First-principles data

When CFN (Imm2) (pressure: 3 GPa) is calculated with rSCAN, the orientationally averaged effective hole mass (harmonic average) is 2.423 m0.
When SrPbSn2O6 (P4_2/mcm) is calculated with r2SCAN, the orientationally averaged effective hole mass (harmonic average) is 1.096 m0 and the energy per atom referenced to the I-42m atomic arrangement is 1.387 meV per atom.
When C2N2S3 (Pnma) (pressure: 6 GPa) is calculated with optPBE-vdW, the orientationally averaged effective hole mass (harmonic average) is 1.817 m0.
When Na3Ba3Sb2Bi (P-62m) is calculated with GLLB-SC, the orientationally averaged effective hole mass (harmonic average) is 0.303 m0.
We ran r2SCAN+D3(BJ) on La2GeBr2 (P-3m1) (under +1.12% shear between [1-100] and [11-20]) (remark: doubtful) and found that its orientationally averaged effective hole mass (harmonic average) is 0.983 m0.
We ran rev-vdW-DF2 on La2GeCl2 (R-3m) (+0.8% biaxial strain in the (0001) plane) and found that its orientationally averaged effective hole mass (harmonic average) is 0.814 m0, its strain energy Es is 0.925 meV per atom and its average in-plane stress (σxx + σyy)/2 (tensile > 0) is 0.663 GPa.
When C2H7N3O2 (P-1) (pressure: 3 GPa) is calculated with r2SCAN+rVV10 (remark: doubtful), the orientationally averaged effective hole mass (harmonic average) is 2.747 m0.
When Cd5ZnSTe5 (Pmm2) is calculated with PBEsol+U, the orientationally averaged effective hole mass (harmonic average) is 0.146 m0.
We ran r2SCAN on Bi2WO6 (C2/m) (biaxial ε∥ = -3%, (100) plane) and found that its orientationally averaged effective hole mass (harmonic average) is 1.948 m0 and its average in-plane stress (σxx + σyy)/2 (tensile > 0) is -8.616 GPa.
We ran PBEsol on Na2ZnSiSe4 (I-4) (pressure: 2 GPa) and found that its orientationally averaged effective hole mass (harmonic average) is 0.458 m0.
When Fr2PdF6 (Fm-3m) is calculated with SCAN+rVV10, the orientationally averaged effective hole mass (harmonic average) is 2.832 m0.
We ran PBEsol on Ba2TlO3F (P4/nmm) (remark: doubtful: the gap is so narrow that the bands may be inverted) and found that its orientationally averaged effective hole mass (harmonic average) is 0.795 m0.
We ran PBEsol on Ag2AlGaSe4 (I-4) (biaxial ε∥ = +1.6%, (001) plane) and found that its orientationally averaged effective hole mass (harmonic average) is 0.221 m0, its strain energy Es is 2.026 meV per atom and its average in-plane stress (σxx + σyy)/2 (tensile > 0) is 0.845 GPa.
When CsKCa2P2 (P4mm) is calculated with LDA, the orientationally averaged effective hole mass (harmonic average) is 0.735 m0.
We ran PBEsol on Mg3Nb2O8 (C2/m) (remark: doubtful) and found that its orientationally averaged effective hole mass (harmonic average) is 2.888 m0.
We ran LDA on KGaSe2 (I-42d) and found that its orientationally averaged effective hole mass (harmonic average) is 0.469 m0.